Calculated properties

Calculations on polar orthorhombic (Pca21) ZrO2 with Al on 12.5% of the cation sites, Si on 6.25% of the cation sites and compensating vacancies on 3.12% of the O sites (stress-free, one quasi-random Zr26Al4Si2O62 cell) with DFT (r2SCAN) (remark: the polar phase is strongly distorted; linear only in small fields) yield a mean static permittivity (at fixed strain) of 28.1, a static permittivity along the long axis a (at fixed strain) of 20.5, a static permittivity along b (at fixed strain) of 28.3 and a static permittivity along the polar axis c (at fixed strain) of 35.4.

With DFT (r2SCAN), we obtain for polar orthorhombic (Pca21) HfO2 with Al on 6.25% of the cation sites and compensating vacancies on 1.56% of the O sites ((001) film at 0% biaxial strain, one quasi-random Hf30Al2O63 cell) (remark: not checked against measurements) a mean static permittivity (at fixed strain) of 23.2, a static permittivity normal to the film (at fixed strain) of 25.9, a mean optical permittivity of 4.60, a static permittivity along the long axis a (at fixed strain) of 19.3, a static permittivity along b (at fixed strain) of 24.4 and a static permittivity along the polar axis c (at fixed strain) of 25.9.

With hybrid DFT (HSE06), we obtain for the tetragonal polymorph of HfO₂ (P42/nmc) with 3.12% of its cation sites taken by In and 3.12% by Nb (σ = 0, single SQS configuration, Hf₃₀InNbO₆₄) (remark: the same calculation in r2SCAN+rVV10 missed its lab check; the tetragonal cell is distorted, and is tetragonal only on average; functionals disagree widely) a mean static permittivity (at fixed strain) of 53.1, a lowest principal static permittivity (at fixed strain) of 17.7, a middle principal static permittivity (at fixed strain) of 63.0 and a highest principal static permittivity (at fixed strain) of 78.7.

Calculations on TiO₂ in the rutile structure with Zr occupying 1 of the Ti sites in 8 formula units (P1̄ film in (101) orientation, in-plane lattice locked to IrO₂, ideal rutile coordinate system, one domain, fixed cell at 0 K) with DFT (PBEsol) (remark: the same calculation in r2SCAN+rVV10 missed its lab check; a very soft mode makes the permittivity uncertain normal to the film; for one orientation of the dopants; undoped rutile TiO2 comes out much too soft) yield a mean static permittivity of 238, a static permittivity normal to the film of 436, a static permittivity along a of 216, a static permittivity along b of 134 and a static permittivity along c of 364.